DFT results

## near-interface Ga dangling bond (N3 backbonds) + NH2, SiO2 on polar Al0.25Ga0.75N, in Al0.25Ga0.75N, 0.6 Å from the metal-polar Al0.25Ga0.75N(0001)/SiO2 interface (no. 1)
TASK results
remark: one site in one model; shallow levels aren't counted; a lower structure may be missing; the passivant also bonds to other atoms; its depth differs with its charge
stable charge state at the VBM of Al0.25Ga0.75N: 2 e
stable charge state at the CBM of Al0.25Ga0.75N: 0.00 e

## O substituted for the threefold N of a dangling bond backed by two Si and one Ga, near the interface of Si3N4 with the polar faces of Al0.25Ga0.75N, amorphous Si3N4 on Al0.25Ga0.75N(0001) (metal polarity), interface 1, 1.4 Å into the Si3N4
HSE06 hybrid DFT results
remark: one site in one model; shallow levels aren't counted; the defect moves or rebonds away from this site; the carrier is trapped on other atoms nearby
stable charge state at the VBM of Al0.25Ga0.75N: 1 e
stable charge state at the CBM of Al0.25Ga0.75N: 0.00 e